Computed values

Crystal  System  Method  Remark  Result
wurtzite AlN with Fe on 25% of the cation sites  stress-free, one quasi-random Al36Fe12N48 cell, single domain  r2SCAN meta-GGA  not checked against measurements; an electronic state is unsure  elastic constant C11 360 GPa; elastic constant C12 142 GPa; elastic constant C13 120 GPa; elastic constant C33 339 GPa; elastic constant C44 102 GPa
Hf0.75Zr0.25O2 (polar orthorhombic Pca2₁) doped with Al on 6.25% of the cation sublattice and charge-balanced by vacancies on 1.56% of O sites  at zero stress, single quasirandom Hf23Zr7Al2O63 supercell without domain walls, tensor axes: 1 long axis, 3 along P (P = 0 in fluorite)  r2SCAN meta-GGA  not checked against measurements  elastic constant C11 315 GPa; elastic constant C22 392 GPa; elastic constant C33 401 GPa; elastic constant C23 132 GPa; elastic constant C13 93 GPa; elastic constant C12 123 GPa
Hf0.5Zr0.5O2:(Sc,P) in the polar Pca2₁ phase, on 9.38% and 9.38% of cation sites respectively  at zero stress, single quasirandom Hf13Zr13Sc3P3O64 supercell without domain walls, tensor axes: 1 long axis, 3 along P (P = 0 in fluorite)  r2SCAN meta-GGA  not checked against measurements  elastic constant C11 270 GPa; elastic constant C22 318 GPa; elastic constant C33 328 GPa; elastic constant C23 142 GPa; elastic constant C13 93 GPa; elastic constant C12 117 GPa
Hf0.75Zr0.25O2 (polar orthorhombic Pca2₁) doped with Sc on 12.5% of the cation sublattice and charge-balanced by vacancies on 3.12% of O sites  at zero stress, single quasirandom Hf21Zr7Sc4O62 supercell without domain walls, tensor axes: 1 long axis, 3 along P (P = 0 in fluorite)  r2SCAN+rVV10  not checked against measurements  elastic constant C11 347 GPa; elastic constant C22 403 GPa; elastic constant C33 414 GPa; elastic constant C23 136 GPa; elastic constant C13 112 GPa; elastic constant C12 146 GPa
polar orthorhombic Hf0.75Zr0.25O2 (space group 29) with a cation-site Ti fraction of 3.12%  at zero stress, single quasirandom Hf23Zr8TiO64 supercell without domain walls, tensor axes: 1 long axis, 3 along P (P = 0 in fluorite)  DFT (PBEsol)  not checked against measurements  elastic constant C11 371 GPa; elastic constant C22 389 GPa; elastic constant C33 379 GPa; elastic constant C23 126 GPa; elastic constant C13 109 GPa; elastic constant C12 144 GPa
polar orthorhombic (Pca21) ZrO2 with Si on 3.12% of the cation sites and Ti on 3.12% of the cation sites  stress-free, one quasi-random Zr30SiTiO64 cell, single domain, axis 1 the long one and 3 along the polarization as counted from fluorite  DFT-LDA  not checked against measurements; the polar phase is strongly distorted  elastic constant C11 308 GPa; elastic constant C22 394 GPa; elastic constant C33 398 GPa; elastic constant C23 136 GPa; elastic constant C13 127 GPa; elastic constant C12 132 GPa
magnesium- and tin-codoped wurtzite GaN, with 12.5% and 12.5% of cation sites occupied, respectively  σ = 0, monodomain, single SQS configuration, Ga36Mg6Sn6N48  DFT (PBEsol)  not checked against measurements  elastic constant C11 299 GPa; elastic constant C12 118 GPa; elastic constant C13 90 GPa; elastic constant C33 311 GPa; elastic constant C44 79 GPa
Hf0.25Zr0.75O2 (polar orthorhombic Pca2₁) doped with La on 12.5% of the cation sublattice and charge-balanced by vacancies on 3.12% of O sites  at zero stress, single quasirandom Zr21Hf7La4O62 supercell without domain walls, tensor axes: 1 long axis, 3 along P (P = 0 in fluorite)  r2SCAN meta-GGA  not checked against measurements; the polar phase is strongly distorted  elastic constant C11 274 GPa; elastic constant C22 367 GPa; elastic constant C33 355 GPa; elastic constant C23 128 GPa; elastic constant C13 89 GPa; elastic constant C12 111 GPa
HfO2 (polar orthorhombic Pca2₁) doped with Sc on 12.5% of the cation sublattice and charge-balanced by vacancies on 3.12% of O sites  (001) thin film under 0% epitaxial strain, equal biaxial, one Hf28Sc4O62 SQS supercell, single-domain, Cartesian 1 along the longest lattice vector of the polar cell, 3 along +P with fluorite as the zero of polarization  DFT-LDA  not checked against measurements  elastic constant C11 392 GPa; elastic constant C22 401 GPa; elastic constant C33 396 GPa; elastic constant C23 139 GPa; elastic constant C13 128 GPa; elastic constant C12 161 GPa
calcium- and germanium-codoped wurtzite GaN, with 12.5% and 12.5% of cation sites occupied, respectively  σ = 0, monodomain, single SQS configuration, Ga36Ca6Ge6N48  HSE06 hybrid DFT  not checked against measurements  elastic constant C11 297 GPa; elastic constant C12 124 GPa; elastic constant C13 98 GPa; elastic constant C33 310 GPa; elastic constant C44 82 GPa
sodium- and yttrium-codoped wurtzite ZnO, with 16.7% and 16.7% of cation sites occupied, respectively  σ = 0, monodomain, single SQS configuration, Zn32Na8Y8O48  DFT (PBEsol)  not checked against measurements  elastic constant C11 122 GPa; elastic constant C12 86 GPa; elastic constant C13 66 GPa; elastic constant C33 114 GPa; elastic constant C44 32 GPa
HfO2:(La,W) in the polar Pca2₁ phase, on 6.25% and 3.12% of cation sites respectively  at zero stress, single quasirandom Hf29La2WO64 supercell without domain walls, tensor axes: 1 long axis, 3 along P (P = 0 in fluorite)  HSE06 hybrid DFT  not checked against measurements  elastic constant C11 291 GPa; elastic constant C22 386 GPa; elastic constant C33 382 GPa; elastic constant C23 124 GPa; elastic constant C13 84 GPa; elastic constant C12 112 GPa
Hf0.5Zr0.5O2:(Ba,Nb) in the polar Pca2₁ phase, on 6.25% and 12.5% of cation sites respectively  at zero stress, single quasirandom Hf13Zr13Nb4Ba2O64 supercell without domain walls, tensor axes: 1 long axis, 3 along P (P = 0 in fluorite)  r2SCAN meta-GGA  not checked against measurements  elastic constant C11 271 GPa; elastic constant C22 330 GPa; elastic constant C33 317 GPa; elastic constant C23 107 GPa; elastic constant C13 74 GPa; elastic constant C12 101 GPa
strontium- and hafnium-codoped wurtzite AlN, with 12.5% and 12.5% of cation sites occupied, respectively  σ = 0, monodomain, single SQS configuration, Al36Sr6Hf6N48  HSE06 hybrid DFT  not checked against measurements  elastic constant C11 281 GPa; elastic constant C12 126 GPa; elastic constant C13 108 GPa; elastic constant C33 258 GPa; elastic constant C44 83 GPa
ZnS (wurtzite), Ca content 8.33% of cation sites  σ = 0, monodomain, single SQS configuration, Zn44Ca4S48  DFT (PBEsol)  not checked against measurements  elastic constant C11 112 GPa; elastic constant C12 59 GPa; elastic constant C13 49 GPa; elastic constant C33 110 GPa; elastic constant C44 25 GPa
HfO2:(Ba,Mo) in the polar Pca2₁ phase, on 3.12% and 3.12% of cation sites respectively  at zero stress, single quasirandom Hf30BaMoO64 supercell without domain walls, tensor axes: 1 long axis, 3 along P (P = 0 in fluorite)  r2SCAN+rVV10  not checked against measurements  elastic constant C11 331 GPa; elastic constant C22 384 GPa; elastic constant C33 362 GPa; elastic constant C23 131 GPa; elastic constant C13 94 GPa; elastic constant C12 132 GPa
HfO2:(Al,W) in the polar Pca2₁ phase, on 6.25% and 3.12% of cation sites respectively  at zero stress, single quasirandom Hf29Al2WO64 supercell without domain walls, tensor axes: 1 long axis, 3 along P (P = 0 in fluorite)  DFT (PBEsol)  not checked against measurements  elastic constant C11 328 GPa; elastic constant C22 381 GPa; elastic constant C33 382 GPa; elastic constant C23 126 GPa; elastic constant C13 96 GPa; elastic constant C12 123 GPa
calcium- and tin-codoped wurtzite GaN, with 4.17% and 4.17% of cation sites occupied, respectively  σ = 0, monodomain, single SQS configuration, Ga44Ca2Sn2N48  HSE06 hybrid DFT  not checked against measurements  elastic constant C11 339 GPa; elastic constant C12 129 GPa; elastic constant C13 100 GPa; elastic constant C33 359 GPa; elastic constant C44 92 GPa
ZnS (wurtzite), Mg content 41.7% of cation sites  σ = 0, monodomain, single SQS configuration, Zn28Mg20S48  DFT (PBEsol)  not checked against measurements  elastic constant C11 104 GPa; elastic constant C12 55 GPa; elastic constant C13 46 GPa; elastic constant C33 115 GPa; elastic constant C44 22 GPa
Hf0.75Zr0.25O2 (polar orthorhombic Pca2₁) doped with Mg on 3.12% of the cation sublattice and charge-balanced by vacancies on 1.56% of O sites  at zero stress, single quasirandom Hf23Zr8MgO63 supercell without domain walls, tensor axes: 1 long axis, 3 along P (P = 0 in fluorite)  DFT-LDA  not checked against measurements  elastic constant C11 403 GPa; elastic constant C22 399 GPa; elastic constant C33 393 GPa; elastic constant C23 136 GPa; elastic constant C13 131 GPa; elastic constant C12 163 GPa
ZnS (wurtzite), Mg content 16.7% of cation sites  σ = 0, monodomain, single SQS configuration, Zn40Mg8S48  r2SCAN meta-GGA  not checked against measurements  elastic constant C11 119 GPa; elastic constant C12 57 GPa; elastic constant C13 45 GPa; elastic constant C33 138 GPa; elastic constant C44 27 GPa
Hf0.5Zr0.5O2:(Gd,F) in the polar Pca2₁ phase, 12.5% cation-site Gd and 6.25% anion-site F  at zero stress, single quasirandom Hf14Zr14Gd4O60F4 supercell without domain walls, tensor axes: 1 long axis, 3 along P (P = 0 in fluorite)  DFT (PBEsol)  not checked against measurements  elastic constant C11 351 GPa; elastic constant C22 361 GPa; elastic constant C33 352 GPa; elastic constant C23 128 GPa; elastic constant C13 115 GPa; elastic constant C12 144 GPa
ZrO2 (polar orthorhombic, Pca2_1) co-doped with Y on 3.12% and Gd on 3.12% of cation sites, with charge-compensating vacancies on 1.56% of the O sublattice  at zero stress, single quasirandom Zr30YGdO63 supercell without domain walls, tensor axes: 1 long axis, 3 along P (P = 0 in fluorite)  r2SCAN meta-GGA  not checked against measurements  elastic constant C11 336 GPa; elastic constant C22 370 GPa; elastic constant C33 368 GPa; elastic constant C23 123 GPa; elastic constant C13 103 GPa; elastic constant C12 133 GPa
ZrO2:(Ga,V) in the polar Pca2₁ phase, on 9.38% and 9.38% of cation sites respectively  at zero stress, single quasirandom Zr26Ga3V3O64 supercell without domain walls, tensor axes: 1 long axis, 3 along P (P = 0 in fluorite)  DFT (PBEsol)  not checked against measurements  elastic constant C11 240 GPa; elastic constant C22 337 GPa; elastic constant C33 342 GPa; elastic constant C23 133 GPa; elastic constant C13 82 GPa; elastic constant C12 105 GPa
polar orthorhombic ZrO2 (Pca2₁) with C on 3.12% of anion sites, charge-compensated by vacancies on 3.12% of O sites  fully relaxed Zr32C2O60 supercell, single-domain, x_1 along the long axis and x_3 along P, with P referenced to fluorite  DFT (PBEsol)  not checked against measurements  elastic constant C11 346 GPa; elastic constant C22 383 GPa; elastic constant C33 380 GPa; elastic constant C23 134 GPa; elastic constant C13 115 GPa; elastic constant C12 141 GPa
Hf0.75Zr0.25O2 (polar orthorhombic Pca2₁) doped with Mg on 6.25% of the cation sublattice and charge-balanced by vacancies on 3.12% of O sites  at zero stress, single quasirandom Hf23Zr7Mg2O62 supercell without domain walls, tensor axes: 1 long axis, 3 along P (P = 0 in fluorite)  r2SCAN meta-GGA  not checked against measurements  elastic constant C11 352 GPa; elastic constant C22 386 GPa; elastic constant C33 398 GPa; elastic constant C23 130 GPa; elastic constant C13 105 GPa; elastic constant C12 137 GPa
ZrO2 (polar orthorhombic Pca2₁) doped with Ca on 6.25% of the cation sublattice and charge-balanced by vacancies on 3.12% of O sites  (001) thin film under 0% epitaxial strain, equal biaxial, one Zr30Ca2O62 SQS supercell, single-domain, Cartesian 1 along the longest lattice vector of the polar cell, 3 along +P with fluorite as the zero of polarization  r2SCAN meta-GGA  not checked against measurements; the polar phase is strongly distorted  elastic constant C11 321 GPa; elastic constant C22 401 GPa; elastic constant C33 397 GPa; elastic constant C23 132 GPa; elastic constant C13 105 GPa; elastic constant C12 126 GPa
GaN (wurtzite), Cr content 8.33% of cation sites  σ = 0, monodomain, single SQS configuration, Ga44Cr4N48  HSE06 hybrid DFT  not checked against measurements  elastic constant C11 322 GPa; elastic constant C12 153 GPa; elastic constant C13 114 GPa; elastic constant C33 365 GPa; elastic constant C44 81 GPa
polar orthorhombic (Pca21) Hf0.5Zr0.5O2 with Ge on 3.12% of the cation sites and Ce on 3.12% of the cation sites  stress-free, one quasi-random Hf15Zr15GeCeO64 cell, single domain, axis 1 the long one and 3 along the polarization as counted from fluorite  DFT (PBEsol)  not checked against measurements  elastic constant C11 348 GPa; elastic constant C22 377 GPa; elastic constant C33 371 GPa; elastic constant C23 130 GPa; elastic constant C13 110 GPa; elastic constant C12 139 GPa